HSE06 predicts that Mg2ZrTiO6 (space group C2/m) has a theoretical smallest direct gap of 3.830 eV. HSE06 gives Ga5AlP4Sb2 (space group Pmm2) a theoretical smallest direct gap of 1.054 eV. HSE06 predicts that ordered Cs0.5Li0.5S (space group Imm2) has a theoretical smallest direct gap of 2.852 eV. r²SCAN predicts that ZrRuAl2 (space group F-43m) has a theoretical smallest direct gap of 0.450 eV.